Simulation summary

YGaP2 (P3m1)
functional: r²SCAN+rVV10
average volume per atom: 25.5 A^3/atom

Sn3Si2GeO12 (P2), at 2.5 GPa
functional: PET-OMAD-S (machine-learned potential)
average volume per atom: 13.1 A^3/atom